Computed values

AlNiGe (P4/nmm, tetragonal) was studied in r²SCAN, where its unscreened plasma energy of free electrons equals 5.27 eV, its least unscreened plasma energy over polarisations equals 4.04 eV, its lowest plasmon equals 18.29 eV, its sunlight absorbed by an opaque piece equals 48 %, its daylight through a 10 nm film equals 27 % and its width of hyperbolic range equals 0.00 eV. TmBaLiCl₆ (P-31c, trigonal) was studied in r2SCAN+rVV10 shifted to the HSE06 gap (remark: 4f levels left out), where its onset of direct absorption at 1 per μm equals 7.02 eV, its calculated onset above band gap equals 0.10 eV, its onset of direct absorption at 10 per μm equals 7.20 eV, its direct absorption at 589 nm equals 0.00 per μm and its efficiency of an ideal solar cell 0.5 μm thick by direct absorption equals 0.0 %. Within r²SCAN, Ag₁₂Ca (I4/mmm, tetragonal) is found to have an elastic constant (C11) of 138 GPa, an elastic constant (C12) of 57.0 GPa, an elastic constant (C13) of 68.5 GPa, an elastic constant (C33) of 120 GPa, an elastic constant (C44) of 21.1 GPa and an elastic constant (C66) of 14.1 GPa. MnYCsS₃ (Cmcm, orthorhombic) was studied in r2SCAN+rVV10, where its electron density of states mass equals 3.3 m_e, its effective density of conduction states at 300 K equals 1.5e+20 per cm³, its distance to the next conduction band of its spin equals 0.05 eV, its hole mass equals 4.9 m_e, its hole density of states mass equals 7.4 m_e and its effective density of valence states at 300 K equals 5.1e+20 per cm³. Within r²SCAN, Rh₂Mg₃Si₃ (Pnma, orthorhombic) is found to have a formation energy of -0.51 eV per atom. CoFeYB₂ (I-4m2, tetragonal) was studied in r²SCAN, where its resistivity times mean free path along worst axis equals 47.3 ×10⁻¹⁶ Ω m². AuPt₃Sc₂Si₄ (P-4m2, tetragonal) was studied in r²SCAN, where its mean interband ε2 from 800 to 2500 nm equals 22. Tl₃CdNa₄ (P-4m2, tetragonal) was studied in r²SCAN, where its plasma frequency equals 3.41 eV, its rms Fermi velocity equals 7.07 ×10⁵ m/s, its resistivity times mean free path equals 31.7 ×10⁻¹⁶ Ω m², its lowest plasma frequency equals 3.02 eV, its highest plasma frequency equals 3.59 eV and its resistivity times mean free path along best axis equals 28.4 ×10⁻¹⁶ Ω m².